Experimentally, Cs2SnCl6 (Fm-3m) has a band gap of 3.9 eV (vacancy-ordered double perovskite).
Q: What does GW (G₀W₀@PBE) give for vacancy-ordered double perovskite cesium hexachlorostannate?
A: The theoretical energy gap is 5.2 eV.